DFT results

hydroxyl-terminated bixbyite Y2O3(111) (3.1 bridging OH nm⁻²) with an additional 1.0 HCl nm⁻² adsorbed (surface area of 1.94 nm² per cell) was studied in r2SCAN+rVV10 (remark: a rebuilt layer, which a real surface needn't reach; from a provisional projection), where its mean ICOHP in the starting surface of the oxygen–yttrium back bonds that remain intact, surface O subsequently bonded to 1 added H equals -4.42 eV and its bond-averaged ICOHP for intact back bonds from surface O with 1 added H to neighboring Y, after modification equals -2.55 eV.